Simulation summary

a-In–Ga–Zn–O with cation ratio In:Ga:Zn = 1:1:4, Zn atom (bonded to 4 O; 2.71 Å from the defect) at an O vacancy holding one H (charge -1; as H on metal; the missing O was bonded to 4 Zn; nearest metals Zn at 1.5 Å, Zn at 1.7 Å, In at 2.1 Å, Zn at 2.7 Å and Zn at 3.3 Å) | DFT-r2SCAN (remark: not checked against measurements; a learned potential made the glass; it may ionize in a larger cell; metals trap two of the electrons, and in HSE06 such forms are almost never as stable as charge +1; without the cell's charged background, about 0.2 eV higher per unit of positive charge; with the core hole its sign may differ) | initial-state Zn 1s binding-energy shift (relative to its element's mean in the defect-free film) -0.03 eV | initial-state Zn 1s binding-energy shift (relative to the same atom without the defect) 0.07 eV
gas-phase reaction cyclo[C(CH2CH3)(SiH3)CHCHCHCH] → cyclo[C(CHCH3)CHCHCHCH] + SiH4 | CCSD(T)//PBE0-D3(BJ) (remark: not checked against measurements) | reaction enthalpy at 298 K 96.2 kJ/mol
InGaZnO4 in the amorphous phase, O atom (neighbours Zn at 1.90 Å (which has 3 O), Zn at 2.00 Å (4 O), Zn at 2.01 Å (4 O), In at 2.18 Å (6 O)), undefected host, quenched structure no. 8, broadening width 1 eV, energies corrected to reproduce the experimental peak in ZnO | r2SCAN with a full core hole (remark: such values missed their lab check; a learned potential made the glass) | onset of the O K-edge absorption (where the cross-section reaches 0.25 Mb) 532.08 eV | centroid of the O K-edge absorption (over 528 to 548 eV) 538.63 eV | peak energy of the O K-edge absorption (1st of 3 peaks) 533.5 eV | peak energy of the O K-edge absorption (2nd of 3 peaks) 537.0 eV | peak energy of the O K-edge absorption (3rd of 3 peaks) 545.8 eV
the gas-phase dissociative electron attachment e⁻ + SiCl2Br → SiClBr + Cl⁻ | PBE0-D3(BJ)//ωB97X-D3(BJ) (remark: not checked against measurements) | thermochemical threshold energy at 0 K -0.52 eV
tetragonal (P42/nmc) HfO2 with Sr on 3.12% of the cation sites and compensating vacancies on 1.56% of the O sites, clamped to the polar phase's (111) plane at +2% biaxial strain, in its own lowest orientation, one quasi-random Hf31SrO63 cell | r2SCAN+rVV10 (remark: this method missed its lab check; the tetragonal cell is distorted, and is tetragonal only on average) | energy relative to the polar Pca21 film 21.4 meV per formula unit
TaN(100) (cubic, clean, distorted), O atom (bonded to Ta of the surface; one of 2 alike) of reacted O2 (split into 2 × O (on Ta)), adsorption density 0.65 nm⁻² | RPBE ΔSCF on r2SCAN+rVV10 geometries (remark: its lab check passed, but had no case like this; the thin slab distorts; the surface is metastable, as it has a lower form; the slab is probably too thin, so it may be 0.4 eV off; other products may be lower) | core-level O 1s binding energy (from the Fermi level, calibrated to one measured line) 530.01 eV
gaseous HfCpH, name: (cyclopentadienyl)hydridohafnium | B2GP-PLYP-D3(BJ)//ωB97X-D3(BJ) (remark: a ground state's spin is unsure; a structure keeps a stray imaginary mode) | electronic energy of the triplet relative to the singlet 0.08 eV
tBuNH2 adsorbed on amorphous HfO2 with 6.7 OH per nm², adsorbed as the whole molecule, 0.84 per square nanometre | rev-vdW-DF2//r2SCAN+rVV10 (remark: not checked against measurements; one small patch, and a learned potential made the glass) | adsorption energy (negative if bound) -1.19 eV
N2_S defect in free-standing single-layer 2H-MoS2 | r2SCAN+rVV10 | most stable charge with Fermi level in mid gap 0.00 e
the gas-phase ligand exchange MoH2Cp2 + AlH3 → MoH3Cp + AlH2Cp | ωB97M-V//ωB97X-D3(BJ) (remark: not checked against measurements) | transition-state enthalpy at 298 K (relative to the separated reactants, singlet path, step 2 of 2) 22.6 kJ/mol
clean Co(0001) surface, HfCl4 adsorbed on a full inhibitor layer of acetylacetone (enol) (bound by Hacac → C5H7O2* + ½ H2; 2.7 per nm²), less one molecule per cell,, surface cell area 1.47 nm² | transition-state theory on rev-vdW-DF2//r2SCAN+rVV10 (remark: not checked against measurements; with estimated vibrations) | Arrhenius activation energy of molecular desorption (250 °C) 1.91 eV | log10 of the rate constant of molecular desorption in s⁻¹ (150 °C) -5.2 | log10 of the rate constant of molecular desorption in s⁻¹ (250 °C) -0.9 | log10 of the rate constant of molecular desorption in s⁻¹ (350 °C) 2.1
gaseous propene, C atom (bonded to 3 H and C), gas phase, single molecule | r2SCAN+rVV10 | bond length C-H 1.09 Å | bond length C-C 1.49 Å
HfF4(100), ligand transfer F* + AlCl(CH3)2 → CH3* + AlFCl(CH3), which hands CH3 to a top Hf atom (originally bonded to 6 F), 1.52 nm² cell | r2SCAN+rVV10 (remark: this method missed its lab check on barriers; a higher saddle may lie on the way; a lower path may exist; the barrier may be largely the molecule's release from another site) | activation barrier (from the adsorbed state) 1.25 eV | transition-state energy (relative to the separated reactants) -0.61 eV | reverse barrier (from the adsorbed products) 0.97 eV | overall barrier (largest rise from any state to a later one, desorption included) 2.19 eV
one Au atom on a free-standing octahedral (1T) TiS2 monolayer missing one S atom from its upper face, at the highest point of the minimum-energy path through the sheet | r2SCAN+rVV10 | deformation energy of the sheet 1.67 eV
Si-H cleavage by H2O(l) in Si(SiH3)3-H (cluster model for Si), associative pathway in pure water, 3 extra explicit H2O | ωB97M-V/SMD//B3LYP-D4 (remark: this method missed its lab check; in ωB97M-V/SMD it lies below a neighboring minimum, so is no barrier from that side) | Gibbs energy of the first transition state relative to the separated reactants (Si-O forms and 2 H transfers, 25 °C) 123.5 kJ/mol
C16 Zr2Ni [I4/mcm], r2SCAN structure | r2SCAN + SOC | product ρλ of resistivity and mean free path (constant mean free path, along a) 14.2 ×10⁻¹⁶ Ω m² | product ρλ of resistivity and mean free path (constant mean free path, along c) 17.4 ×10⁻¹⁶ Ω m² | product ρλ of resistivity and mean free path (constant mean free path, from the conductivity's mean over directions) 15.1 ×10⁻¹⁶ Ω m²
α-cristobalite SiO2(101) with 4.9 single silanols per nm², surface O atom (bonded to H and Si, and to Hf of the adsorbate; level with the adsorbate-free surface's top heavy atom) beside the adsorbed product of the step Hf-O-H* + SiH3(NiPr2) → Hf-O-SiH3* + HNiPr2 (earlier: HfCl4 binds at O-H and loses Cl as HCl, then H2O replaces the grafted group's Cl with OH, releasing HCl (three times)), coverage 0.61 per nm² | HSE06 ΔSCF on r2SCAN+rVV10 geometries (remark: its lab check passed, but had no case like this; the product may have lower forms) | core-level O 1s binding energy (from the vacuum level of the adsorbate-free surface, calibrated to one measured line) 539.69 eV | core-level O 1s binding-energy shift (relative to the substrate's own line) 1.74 eV
the second transition state in the aqueous cleavage of the Si-Si bond of Si(OH)3-SiH3 (a cluster model of silicon) by F⁻, 2 further explicit waters, etchant at 1 mol/L, associative path; at this point: Si-Si breaks | ωB97M-V/SMD//B3LYP-D4 | Si-Si Wiberg bond order (bond to the leaving group) 0.34 | intrinsic atomic orbital charge on the central Si 1.86 e | intrinsic atomic orbital charge on the leaving Si -0.20 e
decomposition of surface-bound MoO2Cl2 to surface-bound MoO2Cl and Cl on Mo(110) with 3.6 coadsorbed C2H5 per nm², supercell area of 1.12 nm² | harmonic transition-state theory on RPBE//rev-vdW-DF2 (remark: it may split as it lands; no saddle, and the path may rise further; may be too fast, as any rise to the separated fragments isn't counted) | log10 of the forward rate constant in s⁻¹ (200 °C) 11.6 | log10 of the forward rate constant in s⁻¹ (300 °C) 11.8 | log10 of the forward rate constant in s⁻¹ (400 °C) 12.0
a-In–Ga–Zn–O with cation ratio In:Ga:Zn = 4:2:3, O atom (bonded to 3 In and 1 Zn at 2.12 to 2.23 Å), pristine structure from quench run 1 | r2SCAN with semicore states (remark: such values missed their lab check; a learned potential made the glass; the sign means little, as η is near 1) | quadrupole coupling C_Q of ¹⁷O -2.10 MHz
missing O atom near the interface of amorphous SiO2 with amorphous InGaZnO4, atomistic model 2, 6.6 Å from interface 1 in a-InGaZnO4, coordinated by 3 Ga and 1 In | HISS (remark: one site in one model; the glass itself may hold the carrier; a nearby site is lower; a lower state of another sort isn't counted; a lower structure may be missing; the same calculation in HSE06 missed its lab check) | transition level above valence band of amorphous InGaZnO4 (+2/0) 2.83 eV
gas-phase dissociative electron attachment e⁻ + Te(tBu) → Te⁻ + tBu | r2SCAN-D4//ωB97X-D3(BJ) (remark: not checked against measurements) | thermochemical threshold energy at 0 K -0.13 eV
B27 TiSi, structure optimized with r2SCAN, axes chosen so that a > c > b | PBEsol + Boltzmann transport with a constant mean free path (remark: not checked against measurements) | transverse orbital magnetoresistance Δρ/ρ (averaged over three axes, with field times mean free path at 100 T nm) 4.0 % | transverse orbital magnetoresistance Δρ/ρ (averaged over three axes, with field times mean free path at 1000 T nm) 120 % | longitudinal orbital magnetoresistance Δρ/ρ (averaged over three axes, with field times mean free path at 100 T nm) 1.7 % | longitudinal orbital magnetoresistance Δρ/ρ (averaged over three axes, with field times mean free path at 1000 T nm) 34 %
gas-phase dissociative ionization e⁻ + BMe(NH2)2 → BMe(NH2) + NH2⁺ + 2 e⁻ | CCSD(T)//ωB97X-D3(BJ) (remark: not checked against measurements) | thermochemical threshold energy at 0 K 16.55 eV